First-principles data

crystal & case & theory & remark & harmonic wavenumber [cm-1] \\
\hline
hydroxylated α-Al₂O₃(0001) slab bearing 15.3 bridging OH per square nanometer of surface & band of the twist of CH2 bonded to two C (mixed with the rock of CH3 bonded to C; one mode per cell) at the reacting site after the step O-H* + Ru(EtCp)2 → O-Ru(EtCp)* + EtCpH, slab model with a cell area of 1.4 nm² & DFT (PBEsol) & such values missed their lab check in r2SCAN+rVV10; the product may have lower forms & 1223 \\